First-principles data

formula; space group; theory; remark; E_f [eV/atom]
AgRuBa₂C; P4/mmm, #123; PBEsol; -; 0.16
V4C3; C2/m; r²SCAN+SOC; -; -0.59
Ga₅SbAs₄; I4̄m2, #119; PBEsol; -; -0.26
AgBiSeF2; Cmcm; PET-MAD-S 1.6 (machine-learned potential); -; -1.41
Pt₅Rh; C2/m, #12; r2SCAN; -; -0.01
PtVHfS₆; P3m1, #156; r2SCAN; doubtful: it includes the strain energy of another functional's geometry; -1.07
Au₃Sc₄; R3̄m, #166; SevenNet-l3i5 (machine-learned potential); -; -0.69
Hf2CN4; P-3m1; RPA@r²SCAN; -; -1.12
SnZnPAs; I2₁2₁2₁, #24; rMS-RPBEl; doubtful: it includes the strain energy of another functional's geometry; -0.16
TiCd₆O₈; Fm3̄m, #225; SevenNet-0 (machine-learned potential); -; -1.44
Zn₂CuMgSe₄; I4̄2m, #121; PET-OMAD-S (machine-learned potential); -; -0.60
MgSr₇Si₄; P4̄3m, #215; PBEsol; -; -0.29
FeRu₂Hf₃; P4/mmm, #123; MACE-MPA-0 (machine-learned potential); -; -0.64
Se₂S; C2, #5; optPBE-vdW; doubtful: it relaxed to a cell whose proportions differ from the given one's by over 8%; -0.02
AlSiP; R3m, #160; PBEsol; -; -0.33
YRb₂CsI₆; R3, #146; PBEsol+SOC; doubtful: it includes the strain energy of another functional's geometry; -1.63
PdRb₂O₂; Cmc2₁, #36; r2SCAN; -; -1.11
Mo₂WTaP₄; Amm2, #38; r2SCAN; -; -0.72
W₂MoZr₃Si₃; Amm2, #38; r2SCAN; -; -0.59
ScHf3Ti2; P-62m; MS2; doubtful: it includes the strain energy of another functional's geometry; 0.03
ZnCuMg₄; I422, #97; HSE06; -; -0.09
Fr2CuCl5; P4/mmm; r2SCAN; -; -1.42
AgPdY₂; P4/mmm, #123; r2SCAN; -; -0.62
PtNiRu₂O₈; Immm, #71; HSE06; doubtful; -0.86